We ran PBEsol on a Sn-for-Ga substitution (Sn_Ga) in tetragonal Pt2NiGa (No. 123) (substituted fraction x = 1/8) and found that its mean density of states in a window of roughly ±0.4 eV centred on E_F is 0.773 states/eV per atom, its spin polarization near the Fermi level is -16.12 % and its largest atomic spin magnetic moment is 0.397 μB.

We ran TM on a film, in (101) orientation, of Hf5AlPb2 (about 7 Å thick, with germanium in place of the outermost lead) and found that its work function φ is 3.73 eV.

When CdGa2HfO6 (P-3m1) is calculated with LDA, the computed E_gap is 1.20 eV.

We ran r2SCAN+D3(BJ)-ATM on a neutral missing Cu atom (Va_Cu) (2-fold site) in vesignieite BaH2Cu3V2O10 (No. 12) (36-atom cell, chemical potentials of the pure elements) (remark: not the ground state) and found that its formation enthalpy is 2.63 eV.

We ran LDA on triclinic Mo2V2S7Se (No. 1) and found that its mean density of states in a window of roughly ±0.4 eV centred on E_F is 0.537 states/eV per atom.

We ran PBEsol on a (010)-oriented orthorhombic V2TiMoO8 surface (No. 71) (9.8 Å thin film) and found that its work function φ is 4.88 eV.

When a Sb-for-Te substitution (Sb_Te) (site 1 of 3) in tetragonal MgCd5Te6 (No. 115) (substituted fraction x = 1/12) is calculated with optB88-vdW (remark: doubtful), the net spin magnetisation per cell is 0.332 μB and the largest atomic spin magnetic moment is 0.072 μB.

We ran SevenNet-0 (machine-learned potential) on rhombohedral YHfN2 (No. 166) and found that its Voigt–Reuss–Hill shear modulus is 95.67 GPa, its E_VRH is 242.3 GPa, its elastic constant C11 is 309.7 GPa, its elastic constant C12 is 118.8 GPa, its elastic constant C13 is 107.0 GPa and its elastic constant C33 is 273.3 GPa.

Measurements on undoped AlN (P63mc) find a band gap of 6.1 eV. When an Ag-for-Al substitution (Ag_Al) in wurtzite aluminium nitride (No. 186) (substituted fraction x = 1/36) is calculated with HSE12s (remark: doubtful: the run may have ended in a false, metastable or unconverged electronic or spin state), the computed largest eigenvalue gap in the neighborhood of the Fermi level is 3.400 eV and the computed energy gap between occupied and unoccupied states is 0.000 eV.

We ran HSE06 on the (101) surface of Nb5Ir4Pd (P4/mmm) (8.4 Å film) and found that its mean density of states in a window of roughly ±0.2 eV centred on E_F is 0.572 states/eV per atom.

When a (001)-oriented orthorhombic CoNi2 surface (No. 71) (3.7 Å thin film) is calculated with HISS, the computed E_gap is 0.00 eV.

We ran PBEsol on a Ge-for-Si substitution (Ge_Si) (next to 3 Co, 4 Hf, 1 Nb and 1 Si) in monoclinic HfNbCoSi2 (No. 12) (substituted fraction x = 1/12) and found that its mean density of states in a window of roughly ±0.4 eV centred on E_F is 0.599 states/eV per atom.